Computed values

When K₃AcPu₂O₉ (P3m1, #156) is calculated with r2SCAN, the electron density of states mass is 28 m_e, the effective density of conduction states at 300 K is 3.6e+21 per cm³, the distance to the next conduction band of its spin is 0.00 eV, the distance to the conduction bottom of the other spin is 0.02 eV, the hole mass is 22 m_e and the hole density of states mass is 13 m_e.
When Ta₃V₇Si₆ (P6̄2m, #189) is calculated with r2SCAN, the magnetisation is 0.17 T and the spin polarisation at Fermi level is 13 %.
When AuGeTe (P2₁/c, #14) is calculated with r2SCAN+rVV10, the mean Bader charge (Au) is -0.36 e, the mean Bader charge (Ge) is 0.49 e and the mean Bader charge (Te) is -0.13 e.
When Mn₂Te₃ (C2/m, #12) is calculated with r2SCAN+rVV10, the states at Fermi level with spin-orbit coupling is 0.31 per eV per atom.
When Al₂Te₅ (I4/m, #87) is calculated with r2SCAN+rVV10, the gap slope with pressure is -24.8 meV/GPa, the calculated gap slope with log volume is 0.56 eV, the calculated least direct gap slope with log volume is 0.69 eV and the hydrostatic bulk modulus is 22.5 GPa.
When NdBO3 (Pnma) is calculated with r2SCAN, the elastic constant (C11) is 152 GPa, the elastic constant (C12) is 62.4 GPa, the elastic constant (C13) is 98.4 GPa, the elastic constant (C22) is 281 GPa, the elastic constant (C23) is 99.3 GPa and the elastic constant (C33) is 195 GPa.
We ran HSE06 on CsRbZrO₃ (C2/c, #15) and found that its calculated least direct gap is 4.94 eV and its calculated band gap with spin-orbit coupling is 4.94 eV.
When W₃O₈ (P2/c, #13) is calculated with HSE06, the calculated band gap is 1.16 eV.
We ran r2SCAN+rVV10 shifted to the HSE06 gap on RbMnPuSe3 (P21/m) and found that its refractive index at long wavelengths is 2.21, its electronic permittivity is 4.90, its refractive index at 589 nm is 2.36, its birefringence at long wavelengths is 0.249, its birefringence at 589 nm is 0.354 and its onset of direct absorption at 1 per μm is 2.49 eV.
When BiAlS (C2/m, #12) is calculated with r2SCAN+rVV10, the permittivity at 633 nm (ε1) is 4.0 and the permittivity at 633 nm (ε2) is 0.42.
When PdAgAuSn2 (P4/nmm) is calculated with r2SCAN, the states at the Fermi level per eV per atom of its element (Pd 4d) is 0.20, the states at the Fermi level per eV per atom of its element (Ag 4d) is 0.039, the states at the Fermi level per eV per atom of its element (Au 5d) is 0.092, the states at the Fermi level per eV per atom of its element (Sn 5s) is 0.098 and the states at the Fermi level per eV per atom of its element (Sn 5p) is 0.42.
We ran r2SCAN on Fe2Pd3 (Cmcm) and found that its plasma frequency is 5.45 eV, its rms Fermi velocity is 5.67 ×10⁵ m/s, its resistivity times mean free path is 12.7 ×10⁻¹⁶ Ω m², its lowest plasma frequency is 5.30 eV, its highest plasma frequency is 5.58 eV and its resistivity times mean free path along best axis is 11.6 ×10⁻¹⁶ Ω m².
When Ba4SrIn6 (P-6m2) is calculated with r2SCAN, the shear modulus is 12.8 GPa, the Young's modulus is 33.5 GPa, the Poisson ratio is 0.31, the density is 5.55 g/cm³, the hydrostatic bulk modulus is 28.5 GPa and the universal anisotropy index is 0.94.
We ran r2SCAN on SrYNi2Ge4 (Amm2) and found that its resistivity times mean free path along worst axis is 29.1 ×10⁻¹⁶ Ω m².
We ran r2SCAN on SmAuPb (P6₃/mmc, #194) and found that its absorption of a small sphere in water (400 to 700 nm) is 16 μm²/μm³ and its absorption of a small sphere in water (700 to 1350 nm) is 5.3 μm²/μm³.
When InCmS₃ (Pmc2₁, #26) is calculated with r2SCAN, the energy above hull is 19 meV/atom, the cohesive energy is 4.51 eV/atom, the density is 6.51 g/cm³, the net moment is 0.00 μB per formula unit and the formation energy with spin-orbit coupling is -1.489 eV/atom.
When Ta3Au2 (I4/mmm) is calculated with r2SCAN, the resistivity times mean free path along worst axis is 21.2 ×10⁻¹⁶ Ω m².
We ran r2SCAN+rVV10 on Sr₂SnBiN (P4/mmm, #123) and found that its interband ε2 (3 eV) is 6.9 and its interband ε2 (5 eV) is 6.1.
When Sc₅P₃ (P6₃/mcm, #193) is calculated with r2SCAN, the nearest neighbours (Sc–P) is 2.61 Å.
We ran r2SCAN+U on MgIn2VF6 (Fm-3m) and found that its other spins edge below the valence band top is 1.36 eV and its other spins edge above the conduction band bottom is 0.11 eV.
When MnAuF₆ (C2/c, #15) is calculated with r2SCAN+U shifted to the HSE06 gap, the calculated onset above band gap is 0.59 eV, the onset of direct absorption at 10 per μm is 2.75 eV, the direct absorption at 589 nm is 0.00 per μm and the efficiency of an ideal solar cell 0.5 μm thick by direct absorption is 7.8 %.
When HoWO₄Br (P1̄, #2) is calculated with r2SCAN, the elastic constant (C45) is 1.8 GPa, the elastic constant (C46) is 2.3 GPa and the elastic constant (C56) is 4.0 GPa.
When Ba₅P₄ (Cmce, #64) is calculated with r2SCAN+rVV10, the elastic constant (C11) is 75.4 GPa, the elastic constant (C12) is 19.7 GPa, the elastic constant (C13) is 21.2 GPa, the elastic constant (C22) is 75.5 GPa, the elastic constant (C23) is 21.7 GPa and the elastic constant (C33) is 73.1 GPa.
When ordered CsBa₀.₂₅Ca₀.₇₅F₃ (Im3̄m, #229) is calculated with r2SCAN+SOC, the valence spin splitting is 0.00 meV, the valence spin splitting coefficient α is 0.00 eV Å, the conduction spin splitting is 0.00 meV and the conduction spin splitting coefficient α is 0.00 eV Å.